DFT results

Compound, Symmetry, Case, Functional, Remark, Result, experiment
As3 Ga1 In2, Imm2, -, GGA-PBEsol, -, Debye temperature from elastic constants 263.1 K, -
rock-salt magnesium selenide, -, -, rSCAN, -, calculated E_g (direct) 3.384 eV, "MgSe (zincblende, F-43m): band gap = 4.0 eV"
C1 N3 Ta2 W2, P4/mmm, pressurized to 8 GPa, GGA-PBE, -, atomic volume 10.4 A^3/atom, -
Pt1 S2 Se1 Sn2 Te3, P3m1, -, DFT-LDA, doubtful: it includes the strain energy of another functional's geometry, ΔE_f -0.26 eV atom⁻¹, -
Ge1 Sb2 Se2 Te2, -, "nanosheet, uniaxial strain ε_xx = +2.25%, x ∥ shortest lattice vector", WC, "doubtful: the k-points may have missed a band edge, or a crossing of bands", calculated energy band gap 0.50 eV, -
boron nitride, -, "nanosheet, ε = +2.4% along the shortest lattice translation, zero transverse strain", r²SCAN, -, E_strain 14.21 meV/atom; uniaxial stress (tension positive) 6.858 N/m, -
Al1 Ga1 In2 O6, Cm, -, r²SCAN, -, smallest first-neighbour distance of indium 1.990 Å; d_max from In to its first coordination shell 2.326 Å, -
Mo1 S1 Se1, -, "nanosheet, strained +3% along both in-plane axes", r²SCAN, -, E_strain 25.08 meV/atom; mean in-plane 2D stress (positive = tensile) 4.271 N/m, -
Cd3MgCu2O6, P31m, -, DFT-LDA, -, ΔE_f -1.22 eV atom⁻¹, -
Ga1 N3 Sc1 Y1, I4mm, in the unit cell of YScAlN3, GGA-PBEsol, -, electron band mass 0.24 m0, -
Al4 Ni3, C2/m, "uniaxial strain ∥ [010]: +2%, transverse dimensions constant", GGA-PBEsol, -, DOS within ~0.2 eV of E_F 0.505 states/eV per atom; E_strain 2.748 meV/atom; tension-positive uniaxial stress 3.218 GPa, -
GaS, -, sheet, rSCAN, -, EA 3.70 eV, -